r2SCAN meta-GGA run on diffusion of the pair of substitutional In and a vacancy on Al sites along the Σ5 (210)[001] symmetric tilt grain boundary in L12 Al3Sc (remark: not checked against measurements) finished: segregation energy relative to the same defect in bulk Al₃Sc (negative = favourable) = -1.28 eV
LAK on r2SCAN geometries run on amorphous In-Ga-Zn oxide (In:Ga:Zn = 1:4:1), O atom (bonded to 1 Ga and 2 Zn; 3.83 Å from the defect) at interstitial H (charge +1; as a hydroxyl; nearest metals Ga at 2.4 Å, Ga at 2.4 Å, Zn at 2.4 Å, Ga at 2.8 Å and Zn at 3.1 Å) (remark: such values missed their lab check; a learned potential made the glass; the sign means little, as η is near 1) finished: electric quadrupole coupling constant C_Q of the O-17 nucleus = 3.16 MHz
rev-vdW-DF2//r2SCAN+rVV10 run on F-covered Ag(111) at a coverage of 6.9 F atoms/nm², starting from the clean surface, reaction HF(g) → F(surface) + 1/2 H2(g), surface area of 0.86 nm² per cell (remark: r2SCAN+rVV10 missed its lab check) finished: mean reaction energy between zero coverage and this coverage = 0.32 eV
r2SCAN-D4//ωB97X-D3(BJ) run on product complex of the gas-phase silylation Ti(N(CH3)2)2Cl2 + Si2H6 → Ti(N(CH3)2)(SiH3)Cl2 + SiH3N(CH3)2, singlet state (remark: not checked against measurements) finished: ΔH(298 K) relative to separated reactants = 38.9 kJ/mol
HSE06 on r2SCAN+rVV10 geometries run on titanium-doped wurtzite Zn₀.₆₇Mg₀.₃₃O (4.17% of the cation sites) with 4.17% compensating cation vacancies, zero stress, single Zn₂₈Mg₁₆Ti₂O₄₈ SQS, lowest-energy unconstrained switching path found, 48 f.u. reversed (remark: not checked against measurements) finished: transition-state energy for polarization switching, relative to the initial polar state = 14.8 meV per formula unit
DD-r2SCAN run on beta-Si3N4 [P63/m], C on Si's site, net spin 1 μB at charge +1 and 0 μB at charge 0 (remark: such values missed their lab check) finished: vertical photoluminescence energy for electron capture at charge +1 = 4.13 eV, vertical absorption energy for exciting a valence band electron to the defect at charge +1 = 2.82 eV
r2SCAN molecular dynamics run on H-capped Si(110) (one H per top Si) after extra H uptake of 9.6 per nm², recoil ejection of SiH3 from the surface, recoil: 8.292 eV to whole SiH₃, direction: outward normal, surface attachment: 1 Si-Si bond, depth of group's Si below highest atom: 2.44 Å, cell: 1.25 nm², temperature: 0 K, one trajectory finished: outward normal displacement Δz of SiH₃ at 7.39 fs = 0.53 Å, outward normal displacement Δz of SiH₃ at 14.99 fs = 1.04 Å, outward normal displacement Δz of SiH₃ at 22.61 fs = 1.54 Å, outward normal displacement Δz of SiH₃ at 29.8 fs = 2.00 Å, outward normal displacement Δz of SiH₃ at 37.55 fs = 2.50 Å, outward normal displacement Δz of SiH₃ at 45.65 fs = 3.01 Å
optB86b-vdW on r2SCAN geometries run on Ta₅N₆ [P6₃/mcm], Ta-site Zn (ZnTa), lowest-energy inequivalent site (remark: not checked against measurements) finished: solution energy of Zn relative to bulk Zn and bulk Ta = 1.58 eV
r2SCAN ΔSCF on r2SCAN+rVV10 geometries run on clean Cu(100), B atom (bonded to 3 Cl, and to 2 Cu of the surface) of intact adsorbed BCl3, adsorbate coverage of 0.99 per nm² (remark: not checked against measurements) finished: XPS chemical shift of B 1s vs. B bonded to 3 Cl in BCl₃(g) (adsorbate-free surface work function added) = -4.14 eV, B 1s binding-energy shift excluding final-state relaxation, with the pre-adsorption surface work function added (reference: B bonded to 3 Cl in gas-phase BCl₃) = -0.63 eV, final-state (FS) term of the B 1s CLS (ref. B bound to 3 Cl in BCl₃ gas, adsorbate-free surface WF added) = -3.51 eV
rev-vdW-DF2 run on interstitial Cl atom beneath the Ru(101̄0) surface, 1.4 chlorine atoms per nm², in the most stable of the sites lying 2.15 to 4.3 Å under the surface (remark: this method missed its lab check on pure metals; metastable, as a structure with a displaced host atom lies over 1 eV lower) finished: absorption energy E_abs of Cl referenced to HCl(g) − 1/2 H₂(g) (negative when exothermic) = 7.10 eV, E − E(Cl on surface) = 8.83 eV
harmonic transition-state theory on optB88-vdW//rev-vdW-DF2 run on decomposition of surface-bound NHN to surface-bound N₂ and hydrogen adatom on Ir(100) (remark: the same calculation in rev-vdW-DF2 missed its lab check on barriers) finished: lg(k_fwd/s⁻¹) at 200 °C = 4.4, lg(k_fwd/s⁻¹) at 300 °C = 6.0, lg(k_fwd/s⁻¹) at 400 °C = 7.1, log10 of the reverse rate constant in s⁻¹ at 300 °C, per site at unit coverages = -1.2
HISS run on P_Si–H complex near the SiO₂/Si(001) interface (model 3), z = 7.7 Å into Si, with z = 0 at interface 1 (remark: one site in one model; the passivant doesn't stay bonded at the defect; its depth differs with its charge; the same calculation in HSE06 missed its lab check) finished: (+2/0) charge transition level above the Si VBM = 0.50 eV